We ran r2SCAN-D4//ωB97X-D3(BJ) on gaseous Ru(EtCp) (name: (ethylcyclopentadienyl)ruthenium) (remark: not checked against measurements; a ground state's spin is unsure) and found that its adiabatic electron affinity is 0.66 eV and its anion vertical detachment energy is 0.64 eV.

We ran ωB97M-V//ωB97X-D3(BJ) on gaseous Cu(py) (name: (pyridine)copper) (remark: not checked against measurements) and found that its adiabatic electron affinity (the anion is in loosely held pieces) is 0.86 eV.

We ran PBE0-D3(BJ)//ωB97X-D3(BJ) on gaseous Si2 (name: disilicon) (remark: this method's mean absolute error is over its lab check's limit) and found that its adiabatic electron affinity is 1.99 eV.

When gaseous AlCl3(PMe3) (name: trichloro(trimethylphosphine)aluminium) is calculated with B2GP-PLYP-D3(BJ)//ωB97X-D3(BJ) (remark: not checked against measurements; the ion is at best metastable; a dipole-bound anion wouldn't show in this basis), the adiabatic electron affinity (the anion is in loosely held pieces) is -0.06 eV.

When gaseous Zn(iPr-amd) (name: (N,N'-diisopropylacetamidinato)zinc) is calculated with ωB97M-V//ωB97X-D3(BJ) (remark: not checked against measurements), the adiabatic electron affinity is 1.00 eV.

We ran r2SCAN-D4//ωB97X-D3(BJ) on gaseous MnI(CO)5 (name: pentacarbonyliodomanganese) (remark: not checked against measurements) and found that its adiabatic electron affinity is 1.97 eV.

When gaseous AlH2(NCMe) (name: (acetonitrile)dihydridoaluminium) is calculated with ωB97M-V//ωB97X-D3(BJ) (remark: not checked against measurements), the adiabatic electron affinity is 0.71 eV.

When gaseous Sn(dmamp)2 (name: bis(1-dimethylamino-2-methyl-2-propoxo)tin) is calculated with r2SCAN-D4//ωB97X-D3(BJ) (remark: not checked against measurements; the ion is at best metastable), the adiabatic electron affinity (the anion is rearranged) is -0.07 eV and the anion vertical detachment energy (the anion is rearranged) is 1.14 eV.

We ran B2GP-PLYP-D3(BJ)//ωB97X-D3(BJ) on gaseous ZrCl(OMe)3 (name: chlorotrimethoxozirconium) (remark: not checked against measurements; the ion is at best metastable; a dipole-bound anion wouldn't show in this basis) and found that its adiabatic electron affinity is -0.13 eV.

We ran r2SCAN-D4//ωB97X-D3(BJ) on gaseous Re(NH2) (name: amidorhenium) (remark: not checked against measurements; a structure keeps a stray imaginary mode) and found that its adiabatic electron affinity is 0.70 eV.

When gaseous Si(nPr)Cl2 (name: dichloro(propyl)silicon) is calculated with B2GP-PLYP-D3(BJ)//ωB97X-D3(BJ), the adiabatic electron affinity is 2.13 eV.

When gaseous SiMeF3 (name: trifluoro(methyl)silane) is calculated with B2GP-PLYP-D3(BJ)//ωB97X-D3(BJ) (remark: the ion is at best metastable), the adiabatic electron affinity is -1.00 eV.

When gaseous Ru(C6H6)(chd) (name: (benzene)(1,3-cyclohexadiene)ruthenium) is calculated with r2SCAN-D4//ωB97X-D3(BJ) (remark: not checked against measurements; more diffuse functions might bind the anion more; the ion is at best metastable), the adiabatic electron affinity is -0.43 eV and the anion vertical detachment energy is 0.29 eV.

When gaseous BF2Br (name: bromodifluoroborane) is calculated with CCSD(T)//ωB97X-D3(BJ) (remark: not checked against measurements; the ion is at best metastable), the adiabatic electron affinity is 0.01 eV and the anion vertical detachment energy is 1.74 eV.

We ran PBE0-D3(BJ)//ωB97X-D3(BJ) on gaseous Ge2H6 (name: digermane) (remark: not checked against measurements; the ion is at best metastable) and found that its adiabatic electron affinity is -0.16 eV and its anion vertical detachment energy is 1.16 eV.

When gaseous SnMe3(NH2) (name: amidotrimethyltin) is calculated with ωB97M-V//ωB97X-D3(BJ) (remark: not checked against measurements; the ion is at best metastable), the adiabatic electron affinity is -0.61 eV and the anion vertical detachment energy is 0.65 eV.